Simulation summary

Task: estimate the r²SCAN+rVV10 result for polar orthorhombic (Pca21) HfO2 with Ce on 6.25% of the cation sites, with the dopants filling adjacent cation planes in turn, normal to the polar phase's b axis (stress-free, Hf30Ce2O64 cell, uniform polarization reversal with the polar and spacer layers swapping roles).
Answer: mean anion travel with respect to the cation sublattice 0.563 Å and path-averaged Z* per anion -1.94 e

Task: estimate the r²SCAN+rVV10 result for HfO2:Cd (Pca2₁, 3.12% cation-site substitution, 1.56% of O sites vacant for charge balance) (zero stress, single Hf31CdO63 SQS, homogeneous polarization switching via Pbcm, O ions crossing the cation planes).
Answer: mean anion travel with respect to the cation sublattice 0.685 Å and path-averaged Z* per anion -2.03 e

Q: What does r²SCAN+rVV10 give for ZrO2:Ti (Pca2₁, Ti on 6.25% of cation sites) (uniform switching through the tetragonal structure, (001) film, ε_biax = -1%, one quasirandom Zr30Ti2O64 cell)?
A: The mean anion travel with respect to the cation sublattice is 0.589 Å and the path-averaged Z* per anion is -2.01 e.

Q: What does r²SCAN+rVV10 give for Hf0.5Zr0.5O2:Fe (Pca2₁, 12.5% cation-site substitution, 3.12% of O sites vacant for charge balance) (stress-free, one SQS (Hf14Zr14Fe4O62), homogeneous switching, polar layers become spacers and spacers become polar) (remark: an electronic state is unsure)?
A: The mean anion travel with respect to the cation sublattice is 0.492 Å and the path-averaged Z* per anion is -1.94 e.